DFT results

PdGa5 (I4/mcm), Zn_Ga defect (2-fold site), 1 out of 20 / PET-MAD-S 1.6 (machine-learned potential) / energy of substitution -0.18 eV
TiCrP (P-62m), Mn_Cr defect, 1 out of 9 / GGA-PBEsol / energy of substitution -0.40 eV
α-diniobium carbide (Pnma), P_C defect, 1 out of 8 / r²SCAN / energy of substitution 1.00 eV
Cd4S3Te (R-3m), Al_Cd defect (next to 6 S), 1 out of 16 / r²SCAN / energy of substitution -0.30 eV
rock-salt SnP (Fm-3m), Sb substituting for Sn, 1 in 16 / r²SCAN (remark: doubtful) / energy of substitution 0.29 eV
GeSi2N4 (Cc), Sb substituting for Ge, 1 in 4 / PET-OMat-S (machine-learned potential) / energy of substitution 3.21 eV
ThPdSn (F-43m), Zr substituting for Th, 1 in 8 / PET-MAD-S 1.6 (machine-learned potential) / energy of substitution 0.95 eV
Na2Mn2PAs (P4mm), Sb_P defect, 1 out of 4 / LDA (remark: doubtful: it includes the strain energy of another functional's geometry) / energy of substitution 1.38 eV
TaRuCo2 (P4/mmm), Pd substituting for Ru, 1 in 8 / GGA-PBEsol / energy of substitution -0.29 eV
LiNi2Tl (P63/mmc), Cd substituting for Li, 1 in 6 / GGA-PBEsol / energy of substitution 0.38 eV
WMoS4 (R3m), P_S defect (site 3 of 4), biaxial ε∥ = +1% on (0001), doping level 1/16 / PET-MAD-S 1.6+D3(BJ) (machine-learned potential) / energy of substitution 1.57 eV
CoNiCu2 (P4mm), Ir_Cu defect (next to 8 Cu and 4 Ni), biaxial ε∥ = -3.6% on (001), doping level 1/18 / PET-OMat-S (machine-learned potential) / energy of substitution 0.75 eV
Ba2ZrSnO6 (Fm-3m), N_O defect, 1 out of 24 / r²SCAN+rVV10 (remark: doubtful: it includes the strain energy of another functional's geometry) / energy of substitution 5.59 eV
MgZn3O4 (P3m1), N_O defect (site 4 of 4), 1 out of 16 / r²SCAN+D4 / energy of substitution 5.03 eV
thallium hexafluorophosphate (R-3m), Pb_Tl defect, -1% biaxial strain in the (0001) plane (indexed on the ordered cell), 1 in 4 / GGA-PBEsol / energy of substitution 2.16 eV
Si3Ge2Sn (P3m1), As substituting for Ge (site 4 of 4), 1 in 12 / vdW-DF-C09 (remark: doubtful: it includes the strain energy of another functional's geometry) / energy of substitution 0.57 eV
TiSiC2 (P3m1), vanadium-on-titanium substitution (site 2 of 3), 1 out of 9 / SevenNet-l3i5 (machine-learned potential) / energy of substitution 0.39 eV
CdZn3O4 (Pm), Cu substituting for Zn (site 1 of 3), 1 in 12 / WC (remark: doubtful: it includes the strain energy of another functional's geometry) / energy of substitution 2.77 eV
CoAgAl2 (P4/mmm), Au_Ag defect, -3% biaxial strain in the (001) plane (indexed on the ordered cell), 1 in 8 / PET-OMat-S (machine-learned potential) / energy of substitution -0.54 eV
KNa3In2Al2 (P-4m2), Tl substituting for In (site 2 of 2), 1 in 8 / GGA-PBEsol / energy of substitution 0.06 eV
CuAl2-type Zr2Rh, Pd_Rh defect, 1 out of 8 / PET-OMat-S (machine-learned potential) / energy of substitution 0.28 eV
ThBiSe (P4/nmm), Zr_Th defect, 1 out of 8 / GGA-PBEsol / energy of substitution 1.75 eV
HgP4 (P2_1/c), Si_P defect (next to 2 P), 1 out of 24 / PET-MAD-S 1.6 (machine-learned potential) / energy of substitution 0.32 eV
Si5C (C2/m), Mg_Si defect (site 1 of 5), 1 out of 20 / GGA-PBE / energy of substitution 1.38 eV